Calculated properties

Task: estimate the r2SCAN result for A15 W3Si (Pm-3n).
Answer: stiffness matrix element C11 568 GPa, stiffness matrix element C12 162 GPa and stiffness matrix element C44 126 GPa